Computed values

Calculations on the reaction cyclo[CCH2CH2CHCHCH2CH2CH]* + O* → cyclo[CCH2CH2CHCCH2CH2CH]* + OH* on Ir(111) with optB88-vdW//rev-vdW-DF2 (remark: the same calculation in rev-vdW-DF2 missed its lab check) yield an E_a relative to separately adsorbed reactants of 1.26 eV.
Calculations on Ruddlesden-Popper-type Ca4Hf3O10 (stress-free, space group P21/c, the ideal Ruddlesden-Popper cell's axes a ≤ b, single domain at 0 K and fixed strain) with DFT-LDA (remark: the Ruddlesden-Popper cell can't hold tilts that may lower it) yield a static relative permittivity ε_r (lowest principal value) of 19.7, a middle eigenvalue of the static dielectric tensor of 22.2 and a maximum principal static relative permittivity of 23.2.
With r²SCAN, we obtain for Ti substituting for Ir at the Σ5 (310)[001] symmetric tilt grain boundary in IrAl with the CsCl structure (lowest-energy site, one solute atom per 0.85 nm²) a r_min(Ti–Al) measured from the solute of 2.71 Å, a r_min(Ti–Ir) measured from the solute of 2.79 Å, a Ti solute charge from Bader analysis of 1.20 e, a Hirshfeld magnetic moment of the Ti solute of 0.78 μB and a Voronoi volume of the Ti solute of 16.5 Å^3.
Calculations on a Zn atom (bonded to 4 O; 2.35 Å from the defect) at an O vacancy holding one H (charge -1; as H on metal; the missing O was bonded to 4 Zn; nearest metals Zn at 1.6 Å, Zn at 1.8 Å, Zn at 1.9 Å, Zn at 2.1 Å and Zn at 2.9 Å) in amorphous GaZnO_x (Ga/Zn = 1/2) with HSE06 on r2SCAN geometries (remark: such values missed their lab check; a learned potential made the glass; it may ionize in a larger cell; metals trap two of the electrons, and in HSE06 such forms are almost never as stable as charge +1) yield a zinc-67 quadrupolar coupling C_Q of 29.8 MHz.
With HSE, we obtain for a S atom occupying an O lattice site in rock salt magnesium oxide (ground-state structure at each charge state q) (remark: not checked against measurements) a relaxation volume in charge state 0 of 16.8 Å^3, a rate of change of formation energy with (001) in-plane biaxial tensile strain at charge 0 of -238 meV/% and a slope of defect formation energy vs. axial tensile strain, uniaxial stress in the [110] direction, q = 0 of -114 meV/%.
Calculations on aqueous Si–N bond cleavage by F⁻ at a SiF-NH corner site of the Si4(NH)6 cage model of silicon nitride (other corners H-terminated) (associative pathway, 3 additional explicit waters, etchant concentration 1 mol/L) with LC-ωPBE-D3(BJ)/SMD//B3LYP-D4 (remark: this method missed its lab check; ωB97M-V's Si-N barriers are far below those from measured etch rates) yield an activation free energy at 25 °C (largest rise from the reactants or any earlier minimum) of 61.1 kJ mol⁻¹ and a log10 of the pseudo-first-order Eyring rate constant per bond in s⁻¹ at 25 °C and 1 mol/L etchant of 2.1.
Calculations on the GeH2⁺ (weakly bound adduct) + F⁻ channel in electron-impact dipolar dissociation of gas-phase GeH2F with CCSD(T)//ωB97X-D3(BJ) (remark: not checked against measurements) yield a 0 K thermochemical limit for the reaction of 9.74 eV.
With a mean-field microkinetic model on optB88-vdW//rev-vdW-DF2 (worse than guessing on published processes), we obtain for thermal ALD of Mo on Mo(110) from MoOCl3, then HI, then H2 (doses: 10 Pa for 2 s then 100 Pa for 10 s then 100 Pa for 10 s, with 5 s purges) (remark: this model missed its lab check; saturation is unsure, as dense layers rebuild the surface; no growth of Mo; that may be false, as this functional puts deposition too far uphill) a net GPC (Mo, 200 °C) of 0.14 atoms/nm².
Calculations on an inhibitor layer of 1-hexyne (bound by BuCCH → C6H9* + ½ H2) on bare TiN(100) (1.78 nm² cell) with RPBE//r2SCAN+rVV10 (remark: r2SCAN+rVV10 missed its lab check on layers' densities and losses; its electronic state is in doubt) yield a mean reaction energy of the molecules added between 0 and 0.6 per nm² of 0.30 eV, a mean reaction energy of the molecules added between 0.6 and 1.1 per nm² of 0.50 eV, a mean reaction energy of the molecules added between 1.1 and 1.7 per nm² of 0.28 eV, a mean reaction energy of the molecules added between 1.7 and 2.2 per nm² of 0.73 eV, a mean reaction energy of the molecules added between 2.2 and 3.4 per nm² of 0.93 eV and a mean reaction energy of the molecules added between 3.4 and 3.9 per nm² of -0.33 eV.
With rev-vdW-DF2//r2SCAN+rVV10, we obtain for the reaction In* + 3 F* + 2 H2(g) → In vacancy + InH2F(g) + 2 HF(g) at a top In atom (originally bonded to 3 O and 3 F) on fluorinated bixbyite In2O3(111), with 3.4 F per nm² (1.78 nm² cell) (remark: r2SCAN+rVV10 missed its lab check on which materials etch) an overall ΔE per removed atom of 6.04 eV.
Calculations on the reaction Ru(EtCp)(dmpd)* + O* → Ru(cyclo[C(CH2CH2)CHCHCHCH])(dmpd)* + OH* on Ru(10-11) (dmpd: 2,4-dimethylpentadienyl) with optB88-vdW//rev-vdW-DF2 (remark: this method puts whole depositions too far uphill) yield a reaction energy for separately adsorbed reactants and products of -2.74 eV.
Calculations on an O atom (bonded to 1 In, 1 Ga and 1 Zn; 3.38 Å from the defect) at an O vacancy holding two H (charge 0; as two H on metals; the missing O was bonded to 2 In and 1 Ga; nearest metals Ga at 1.9 Å, In at 2.0 Å, In at 2.5 Å, Zn at 3.1 Å and Ga at 3.4 Å) in a-InGaZnO4 cooled at a rate of 3 × 10¹² K/s with r²SCAN (remark: such values missed their lab check; a learned potential made the glass) yield a ¹⁷O quadrupolar coupling constant C_Q of 5.56 MHz and an EFG tensor asymmetry of 0.49.
Calculations on a Pbcn ZrO2 (101) slab in vacuum (7 cation layers) (indexed with a = 5.0 Å, b = 5.6 Å, c = 5.2 Å, no adsorbates) with one-shot HSE06 on r2SCAN+rVV10 orbitals and geometries (remark: not checked against measurements; the Pbcn crystal isn't quite a minimum; the k-mesh can miss a band edge) yield an ionization energy of the surface with the higher vacuum level of 7.28 eV, an IP (surface with the lower vacuum level) of 6.68 eV, an E_EA on the high-vacuum-level side of the film of 2.38 eV, an electron affinity (EA) on the lower-vacuum-level side of 1.78 eV and a calculated VBM–CBM gap (counting any surface states) of 4.90 eV.
Calculations on the second transition state in the aqueous cleavage of the Si-H bond of SiH(SiH3)2-H (a cluster model of silicon) by water (helped by NH3) (3 further explicit waters, etchant at 1 mol/L, associative path; at this point: Si-H breaks and H transfer) with B3LYP-D4/C-PCM yield a Si–H distance to the leaving group of 1.938 Å and an imag. freq. (abs. value) of 1130 cm^-1.
Calculations on the reaction Na-O + H2O → Na-OH + H-O of one molecule with one Na-O bond in non-crystalline Na2Si2O5 (at one 2.2 Å bond picked for a low transition state and for a low product, with the attacked Na bonded to 3 O, and the leaving O to 1 Si and 2 Na at angles of 87° and 145° to the bond, in the product) with r2SCAN+rVV10 (remark: a learned potential made the glass; other bonds change too; the product is barely a minimum) yield a distance between the attacked Na and the leaving O of 3.67 Å, a d(Na–O) between the attacked atom and the O from the molecule of 2.25 Å, a r(O_mol···H_transferred) of 2.68 Å and a r(leaving O···transferred H) of 0.97 Å.
With r²SCAN, we obtain for an Y atom inserted into amorphous SiO2 (q = 0, average of the lowest-energy sites of the cells) (remark: a learned potential made the glass) a q_Bader(Y) of 2.23 e and a net spin moment of 1 μB.